DFT results

Task: estimate the LDA result for CoFeB (Ima2) ((001)-plane biaxial strain: +1.5%).
Answer: total magnetic moment per atom 0.9 μ_B/atom

Q: What does r²SCAN give for FeRuAl2O6 (C2/m)?
A: The total magnetic moment per atom is 0.4 μ_B/atom.

Task: estimate the GGA-PBEsol result for NiAg2GeO4 (Pmm2) ((001)-plane biaxial strain: +2%, cell clamped out of plane).
Answer: total magnetic moment per atom 0.1 μ_B/atom

Task: estimate the PBE+U result for TlSbVO4 (P4_322).
Answer: total magnetic moment per atom 0.0 μ_B/atom